DFT results

CrN2Ta2W [P4mm] | SCAN+rVV10 | calculated energy band gap: 0.00 eV
HfN4NbZr2 [I-4m2], Hf_Nb⁰, supercell of 32 atoms | r2SCAN meta-GGA | electronic DOS in a window of about ±0.4 eV centered on the Fermi energy: 0.358 states/eV per atom
K2PbZrSe4 [P2/m], Ag substituting for K (site 1 of 2), 1 in 8 | GGA-PBEsol | calculated largest energy gap near the Fermi level: 0.372 eV | calculated HOMO-LUMO gap: 0.372 eV
Nb2Pt3S8Se2 [P-3m1] | HISS | electronic DOS in a window of about ±0.4 eV centered on the Fermi energy: 0.244 states/eV per atom
Ni3AuBi8 [R-3], (0001) surface, 7.5 Å film | HISS | calculated energy band gap: 0.00 eV
Pt3SeTe5 [P31m], Te_Pt⁰, 27-atom supercell, referenced to the pure elements | HSE06 hybrid DFT (remark: doubtful: it includes the strain energy of another functional's geometry) | ΔEf: 2.36 eV
AgIn4Rh5(101) surface [P4/mmm], t_film = 12.5 Å | r2SCAN+D3(BJ)-ATM | specific surface energy: 2.14 J/m^2
AlY4Zn3 [Pmmm], C_i⁰, 32-atom supercell, referenced to the pure elements | r2SCAN meta-GGA | ΔEf: -0.39 eV